Computed values

Formula & Functional & Remark & Result \\
\hline
H-transfer step from adsorbed CH$_2$CC to the Ru(10-11) surface, CH$_2$CC* → CHCC* + H* & RPBE//rev-vdW-DF2 & - & activation energy (E$_a$) relative to the adsorbed reactant state 0.61 eV \\
the reaction cyclo[C(CHCH2)CHCHCHCH]* → cyclo[C(CHCH)CHCHCHCH]* + H* on Ir(111) & RPBE//rev-vdW-DF2 & - & activation energy (E$_a$) relative to the adsorbed reactant state 0.77 eV \\
reaction Si(CH3)2(N(CH3)2)* → Si(CH3)(N(CH3)2)* + CH3* on Mo(110) & r²SCAN+rVV10//rev-vdW-DF2 & the same calculation in rev-vdW-DF2 missed its lab check & activation energy (E$_a$) relative to the adsorbed reactant state 0.60 eV \\
H$_2$* → 2 H* on Rh(211) & optB88-vdW//rev-vdW-DF2 & the same calculation in rev-vdW-DF2 missed its lab check; it probably has a faster way to split & activation energy (E$_a$) relative to the adsorbed reactant state 0.03 eV; TS energy vs. gas-phase reactant -0.50 eV \\